Within hybrid DFT (HSE06), a zirconium atom occupying a niobium lattice site (Zr_Nb) in Nb₃Te₄ (P6₃/m) (1/12 substitution) is found to have a DOS near EF (about ±0.4 eV) of 0.267 states/eV per atom.
An antimony atom occupying a sulfur lattice site (Sb_S) (site 1 of 3) in orpiment (As₂S₃) (1/24 substitution) was studied in HSE06+D3(BJ) (remark: doubtful: it includes the strain energy of another functional's geometry), where its ΔE_sub equals 1.6 eV.
Within r2SCAN+SOC, a (101)-oriented RhCu₄Zn₅ surface (P4/mmm) (11.6 Å thick film) (remark: doubtful) is found to have a DOS near EF (about ±0.2 eV) of 0.301 states/eV per atom.
a (11-20)-oriented La₆RhCo₂ surface (P-31m) (3.5 Å thick film) was studied in AM05 (remark: doubtful: it includes the strain energy of another functional's geometry), where its specific surface energy equals 1.1 J m⁻².
Within r2SCAN+rVV10, a (110)-oriented Ta₂SnO₆ surface (C2/m) (3.5 Å thick film) (remark: doubtful: the cell's symmetry or starting geometry may have kept it from a lower structure) is found to have an electron affinity (EA) of 3.9 eV.
Within r2SCAN+SOC, Mg₂La₂Sb₂N (I4/mmm) (remark: doubtful: it includes the strain energy of another functional's geometry) is found to have an enthalpy of formation of -1.2 eV per atom.
a (10-11)-oriented MgZn₂N₂ surface (P-3m1) (5.1 Å thick film) was studied in hybrid DFT (HSE06), where its computed band gap equals 1.2 eV.
a (001)-oriented CeRuSn surface (C2/m) (19.2 Å thick film) was studied in hybrid DFT (HSE06), where its computed band gap equals 0.0 eV.
HfS3 (P21/m) was studied in GLLB-SC, where its CBM effective mass equals 0.67 m_0.
Within DFT-PBEsol, BaAgBiTe₃ (P2₁/m) is found to have a volume per atom of 33 Å³ per atom.
Within HISS, In substituting for Al in ReAl12 (Im-3) (8.33% In) is found to have a DOS near EF (about ±0.4 eV) of 0.190 states/eV per atom.
a (100)-oriented FrCdP surface (P4/nmm) (15.7 Å thick film) was studied in DFT (r2SCAN), where its computed band gap equals 0.6 eV.
Within r2SCAN+D3(BJ)-ATM, a (10-10)-oriented Ca₃Pd₂In₃Ge surface (P-62m) (13.1 Å thick film) is found to have a DOS near EF (about ±0.2 eV) of 0.344 states/eV per atom.
Within hybrid DFT (HSE06), neutral interstitial germanium (Geᵢ) in La₂Au₃Al₄Ge (P-4m2) (30-atom host supercell) is found to have a DOS near EF (about ±0.4 eV) of 0.253 states/eV per atom.
Within DFT-PBEsol, Pb3PdO4 (I4/mmm) is found to have a volume per atom of 16 Å³ per atom.
Within r2SCAN+D3(BJ)-ATM, the (100) surface of La2Y2Ge2O (I4/mmm) (11.3 Å film) is found to have a work function Φ of 3.0 eV.